DFT results

With the Bethe-Salpeter equation (on r2SCAN's bands), we obtain for Ti2O3(OH)2·2H2O in C2/m, no. 12 a BSE binding energy of the lowest singlet exciton of 1.360 eV, an energy of the first bright exciton relative to the lowest singlet exciton of 83 meV, a splitting between the lowest singlet and the first non-dark singlet of 83 meV, a total oscillator strength of the lowest bright exciton of 1.37 per nm³, a polarization-maximized oscillator strength of the lowest bright excitonic transition of 4.1 per nm³ and an exciton singlet–triplet splitting of 260.4 meV.

With the Bethe-Salpeter equation (on r2SCAN's bands), we obtain for KNaMg2H3F3 in R-3m, no. 166 a BSE binding energy of the lowest singlet exciton of 1.410 eV, an energy of the first bright exciton relative to the lowest singlet exciton of 247 meV, a total oscillator strength of the lowest bright exciton of 15.10 per nm³, a polarization-maximized oscillator strength of the lowest bright excitonic transition of 22.6 per nm³ and an exciton singlet–triplet splitting of 488.5 meV.

With the Bethe-Salpeter equation (on r2SCAN's bands), we obtain for RbNbCl6 in F-43m a BSE binding energy of the lowest singlet exciton of 1.822 eV, an energy of the first bright exciton relative to the lowest singlet exciton of 619 meV, a total oscillator strength of the lowest bright exciton of 0.79 per nm³ and an exciton singlet–triplet splitting of 279.8 meV.

With the Bethe-Salpeter equation (on r2SCAN's bands), we obtain for InSnCl3 in R-3, no. 148 a BSE binding energy of the lowest singlet exciton of 0.464 eV and an exciton singlet–triplet splitting of 678.9 meV.

With the Bethe-Salpeter equation (on r2SCAN's bands), we obtain for Cs3NiH4F in P4/mmm a BSE binding energy of the lowest singlet exciton of 0.724 eV, an energy of the first bright exciton relative to the lowest singlet exciton of 0.000 meV, a total oscillator strength of the lowest bright exciton of 0.46 per nm³, a polarization-maximized oscillator strength of the lowest bright excitonic transition of 1.4 per nm³ and an exciton singlet–triplet splitting of 521.9 meV.

With the Bethe-Salpeter equation (on r2SCAN's bands), we obtain for RbAuS in Cmcm, no. 63 a BSE binding energy of the lowest singlet exciton of 0.490 eV, an energy of the first bright exciton relative to the lowest singlet exciton of 350 meV and an exciton singlet–triplet splitting of 26.0 meV.

Calculations on Tl3In2F7 in P1 with the Bethe-Salpeter equation (on r2SCAN's bands) yield a BSE binding energy of the lowest singlet exciton of 0.652 eV, an energy of the first bright exciton relative to the lowest singlet exciton of 0.000 meV, a total oscillator strength of the lowest bright exciton of 1.00 per nm³, a polarization-maximized oscillator strength of the lowest bright excitonic transition of 3.0 per nm³ and an exciton singlet–triplet splitting of 637.8 meV.

With the Bethe-Salpeter equation (on r2SCAN's bands), we obtain for B2P2O7F2 in C2 (gap: G0W0) a BSE binding energy of the lowest singlet exciton of 1.260 eV, an energy of the first bright exciton relative to the lowest singlet exciton of 336 meV, a splitting between the lowest singlet and the first non-dark singlet of 0.000 meV, a total oscillator strength of the lowest bright exciton of 0.19 per nm³, a polarization-maximized oscillator strength of the lowest bright excitonic transition of 0.6 per nm³ and an exciton singlet–triplet splitting of 181.3 meV.

With the Bethe-Salpeter equation (on r2SCAN's bands), we obtain for LiZn2BO4 in Pmc21, no. 26 a BSE binding energy of the lowest singlet exciton of 0.446 eV, an energy of the first bright exciton relative to the lowest singlet exciton of 0.000 meV, a splitting between the lowest singlet and the first non-dark singlet of 0.000 meV, a total oscillator strength of the lowest bright exciton of 0.56 per nm³ and a polarization-maximized oscillator strength of the lowest bright excitonic transition of 1.7 per nm³.

With the Bethe-Salpeter equation (on r2SCAN's bands), we obtain for P4O9 (tetraphosphorus nonaoxide) in Pm, no. 6 (gap: G0W0) a BSE binding energy of the lowest singlet exciton of 1.696 eV, an energy of the first bright exciton relative to the lowest singlet exciton of 478 meV, a splitting between the lowest singlet and the first non-dark singlet of 0.000 meV, a total oscillator strength of the lowest bright exciton of 1.92 per nm³, a polarization-maximized oscillator strength of the lowest bright excitonic transition of 5.8 per nm³ and an exciton singlet–triplet splitting of 1607.9 meV.

With the Bethe-Salpeter equation (on r2SCAN's bands), we obtain for InF3 (indium(III) fluoride) in R-3c, no. 167 a BSE binding energy of the lowest singlet exciton of 1.145 eV, a splitting between the lowest singlet exciton and the first bright exciton of 105 meV, a total oscillator strength of the lowest bright exciton of 1.77 per nm³, a polarization-maximized oscillator strength of the lowest bright excitonic transition of 2.7 per nm³ and an exciton singlet–triplet splitting of 248.7 meV.

Calculations on BeB2O4 in R-3 (gap: G0W0) with the Bethe-Salpeter equation (on r2SCAN's bands) yield a BSE binding energy of the lowest singlet exciton of 0.751 eV, an energy of the first bright exciton relative to the lowest singlet exciton of 115 meV, a splitting between the lowest singlet and the first non-dark singlet of 115 meV, a total oscillator strength of the lowest bright exciton of 0.43 per nm³, a polarization-maximized oscillator strength of the lowest bright excitonic transition of 1.3 per nm³ and an exciton singlet–triplet splitting of 23.5 meV.

Calculations on Li2SiB2O6 in Fdd2, no. 43 (gap: G0W0) with the Bethe-Salpeter equation (on r2SCAN's bands) yield a BSE binding energy of the lowest singlet exciton of 1.053 eV, an energy of the first bright exciton relative to the lowest singlet exciton of 0.000 meV, a splitting between the lowest singlet and the first non-dark singlet of 0.000 meV, a total oscillator strength of the lowest bright exciton of 0.12 per nm³, a polarization-maximized oscillator strength of the lowest bright excitonic transition of 0.4 per nm³ and an exciton singlet–triplet splitting of 139.7 meV.

Calculations on AsOBr in P21, no. 4 with the Bethe-Salpeter equation (on r2SCAN's bands) yield a BSE binding energy of the lowest singlet exciton of 0.364 eV and an energy of the first bright exciton relative to the lowest singlet exciton of 0.000 meV.

With the Bethe-Salpeter equation (on r2SCAN's bands), we obtain for Ba2CuO2Br in R-3m, no. 166 a BSE binding energy of the lowest singlet exciton of 1.147 eV, an energy of the first bright exciton relative to the lowest singlet exciton of 16 meV, a splitting between the lowest singlet and the first non-dark singlet of 16 meV, a total oscillator strength of the lowest bright exciton of 0.13 per nm³, a polarization-maximized oscillator strength of the lowest bright excitonic transition of 0.2 per nm³ and an exciton singlet–triplet splitting of 123.2 meV.

With the Bethe-Salpeter equation (on r2SCAN's bands), we obtain for KWO2N in C2/c a BSE binding energy of the lowest singlet exciton of 1.515 eV, an energy of the first bright exciton relative to the lowest singlet exciton of 1 meV, a splitting between the lowest singlet and the first non-dark singlet of 1 meV, a total oscillator strength of the lowest bright exciton of 5.17 per nm³, a polarization-maximized oscillator strength of the lowest bright excitonic transition of 15.5 per nm³ and an exciton singlet–triplet splitting of 250.5 meV.

Calculations on RbAuN4 in I4/mmm, no. 139 with the Bethe-Salpeter equation (on r2SCAN's bands) yield a BSE binding energy of the lowest singlet exciton of 1.222 eV, an energy of the first bright exciton relative to the lowest singlet exciton of 0.000 meV, a total oscillator strength of the lowest bright exciton of 1.27 per nm³, a polarization-maximized oscillator strength of the lowest bright excitonic transition of 3.8 per nm³ and an exciton singlet–triplet splitting of 338.0 meV.

Calculations on PdF4 in Fdd2 (gap: G0W0) with the Bethe-Salpeter equation (on r2SCAN's bands) yield a BSE binding energy of the lowest singlet exciton of 1.763 eV, a splitting between the lowest singlet exciton and the first bright exciton of 184 meV, a splitting between the lowest singlet and the first non-dark singlet of 158 meV, a total oscillator strength of the lowest bright exciton of 0.11 per nm³, a polarization-maximized oscillator strength of the lowest bright excitonic transition of 0.3 per nm³ and an exciton singlet–triplet splitting of 452.9 meV.

With the Bethe-Salpeter equation (on r2SCAN's bands), we obtain for BaSiN2 in Cmce, no. 64 (gap: G0W0) a BSE binding energy of the lowest singlet exciton of 0.428 eV, an energy of the first bright exciton relative to the lowest singlet exciton of 222 meV, a splitting between the lowest singlet and the first non-dark singlet of 222 meV and an exciton singlet–triplet splitting of 59.1 meV.

Calculations on KCdI in P4/nmm, no. 129 with the Bethe-Salpeter equation (on r2SCAN's bands) yield a BSE binding energy of the lowest singlet exciton of 0.988 eV, an energy of the first bright exciton relative to the lowest singlet exciton of 0.000 meV, a total oscillator strength of the lowest bright exciton of 3.84 per nm³ and an exciton singlet–triplet splitting of 1135.6 meV.

With the Bethe-Salpeter equation (on r2SCAN's bands), we obtain for Cs2ScInI6 in P-3m1, no. 164 a BSE binding energy of the lowest singlet exciton of 0.910 eV, an energy of the first bright exciton relative to the lowest singlet exciton of 116 meV, a total oscillator strength of the lowest bright exciton of 0.14 per nm³, a polarization-maximized oscillator strength of the lowest bright excitonic transition of 0.4 per nm³ and an exciton singlet–triplet splitting of 50.3 meV.

Calculations on Sb2O3 (antimony(III) oxide) in Pnma, no. 62 with the Bethe-Salpeter equation (on r2SCAN's bands) yield a BSE binding energy of the lowest singlet exciton of 0.400 eV and an energy of the first bright exciton relative to the lowest singlet exciton of 39 meV.

Calculations on MoO2Br2 (molybdenum dibromide dioxide) in Cc, no. 9 with the Bethe-Salpeter equation (on r2SCAN's bands) yield a BSE binding energy of the lowest singlet exciton of 0.512 eV and an exciton singlet–triplet splitting of 368.5 meV.

Calculations on β-strontium cyanamide with the Bethe-Salpeter equation (on r2SCAN's bands) yield a BSE binding energy of the lowest singlet exciton of 1.410 eV, an energy of the first bright exciton relative to the lowest singlet exciton of 225 meV, a total oscillator strength of the lowest bright exciton of 0.14 per nm³, a polarization-maximized oscillator strength of the lowest bright excitonic transition of 0.2 per nm³ and an exciton singlet–triplet splitting of 642.9 meV.